Al diffusion along the coincidence interface of Ru(0001) with Si-terminated 3C-SiC(111), matched at 4:3 surface cells, rotated by 30°, SiC strained by 1.4% and 1.4% by DFT (r2SCAN) (remark: this method missed its lab check; an idealized interface; metastable, as the host can rebuild around the defect) → Al interstitial/interstitialcy migration energy, [21̄1̄0] direction 0.93 eV, Al interstitial/interstitialcy migration energy, [011̄0] direction 0.93 eV